Formula & Space group & Case & Functional & Remark & Result \\
\hline
second intermediate in the aqueous cleavage of the Si-Si bond of SiF-Si across the dimer of a nine-atom cage cut from Si(100) and capped with H (a cluster model of silicon) by OH⁻ & - & 3 further explicit waters, etchant at 1 mol/L, associative path; at this point: with the bond broken and a new group on the center & B3LYP-D4/C-PCM & - & length of the Si–Si bond to the leaving group 4.480 angstrom; Si–O bond distance (new bond) 1.643 angstrom; angle θ between the newly formed bond and the bond to the leaving group (LG) 68 ° \\
isolated system of one neutral molybdenum atom and one neutral ruthenium atom & - & lowest electronic state found, classical scattering, repulsive part of the potential, Ru projectile on a stationary Mo target, lab-frame energy & scalar-relativistic r2SCAN & not checked against measurements & cross-section for nuclear stopping at an energy of 205 eV 450 eV Å²; cross-section for nuclear stopping at an energy of 616 eV 915 eV Å²; cross-section for nuclear stopping at an energy of 2053 eV 1810 eV Å²; cross-section for nuclear stopping at an energy of 6160 eV 2900 eV Å² \\
SiO₂(101) (α-cristobalite, 4.9 single silanols/nm²) & - & band of the Si-O stretch of O bonded to Mo and Si (mixed with the Mo-O stretch of O bonded to Mo and Si; motion of the slab's own bonds; one mode per cell) at the reacting site after the step O-H* + MoOCl4 → O-MoOCl3* + HCl, simulation cell of 1.6 nm² & rev-vdW-DF2 & the product may have lower forms & avg. bond length (stretching bonds) 1.668 angstrom \\
HCN* dissociation to CN* + H* at the (111) surface of copper & - & - & optB88-vdW//rev-vdW-DF2 & not checked against measurements & reaction energy for separately adsorbed reactants and products -0.28 eV \\
gas-phase ion-pair formation e⁻ + AsHPh → AsH⁻ + Ph⁺ + e⁻ & - & - & B2GP-PLYP-D3(BJ)//ωB97X-D3(BJ) & not checked against measurements & thermochemical threshold at 0 K 10.27 eV \\
an adlayer of SiH on Pt(111) & - & 1.29 nm² cell & rev-vdW-DF2 & - & adsorbate formation energy averaged over the layer, 0.8 nm⁻², with chemical potentials set by SiH₄(g) and H₂(g) -2.29 eV; adsorbate formation energy averaged over the layer, 2.3 nm⁻², with chemical potentials set by SiH₄(g) and H₂(g) -2.20 eV; adsorbate formation energy averaged over the layer, 4.7 nm⁻², with chemical potentials set by SiH₄(g) and H₂(g) -2.17 eV; adsorbate formation energy averaged over the layer, 5.4 nm⁻², with chemical potentials set by SiH₄(g) and H₂(g) -2.11 eV \\
GaAs (F-43m) with C on 6.25% of the As sites (1.4×10²¹ cm⁻³) & - & periodic array of neutral dopants, at the undoped r2SCAN lattice, no spin-orbit coupling & TASK on r2SCAN geometries & not checked against measurements & host-core-aligned shift of the valence band maximum (VBM) with doping 0.065 eV; retained spectral weight at the valence band maximum (VBM) 96 %; C-projected weight of the valence-band edge 3.6 %; doping-induced conduction band edge shift (aligned at the host cores) -0.204 eV; band-unfolding weight of the CBM state 92 %; projection of the CBM state onto C 5.1 % \\
orthorhombic Ni₅Al₃ & Cmmm & aluminum antisite on the nickel site paired with nickel interstitial, lowest-energy configuration of this type found, a < b & PBEsol + dilute-defect thermodynamics & not checked against measurements & effective formation energy at 300 °C in the stoichiometric crystal 3.94 eV; E_f^eff (300 °C, 0.2 at.% excess Al) 3.67 eV; E_f^eff (300 °C, 0.2 at.% excess Ni) 4.22 eV \\